Calculations on KLaTiO4 (P4/nmm) with r²SCAN yield a formation energy of -3.3 eV/atom.
Calculations on BaLaAl4 (P6/mmm, No. 191) with r²SCAN yield a density of 3.71 g/cm³, an energy above competing phases of 29 meV/atom, a cohesive energy of 3.78 eV/atom and a states at Fermi level of 0.38 per eV per atom.